r2SCAN predicts that a (110) slab of L21 GaNi2Hf (6.4 Å thick film) has a work function of 4.0 eV.
r2SCAN gives a (100) slab of Pd3Se2 [Cmcm] (5.4 Å thick film) a work function of 4.9 eV.
HSE06 predicts that a (10-10) slab of InCoSc3 [P63/mmc] (5.9 Å thick film) has a work function of 3.6 eV.
optB86b-vdW gives a (100) slab of Ni3W [I4/mmm] (8.9 Å thick film) a work function of 5.1 eV.
HISS gives a thin film exposing the (110) face of PtTi (around 8 angstroms thick, outermost platinum swapped out for gold) a work function of 4.4 eV.
LDA+SOC gives a (010) slab of Pt2SrAs2 [P21/c] (8.9 Å thick film) a work function of 4.1 eV.
r2SCAN+rVV10 gives a (101) slab of CuNiMg4 [P4/mcc] (4.0 Å thick film) a work function of 3.5 eV.
HSE06+D3(BJ) predicts that a sheet of Ca3Cu2O4Br2 [I4/mmm] (2 layers) has a work function of 5.8 eV.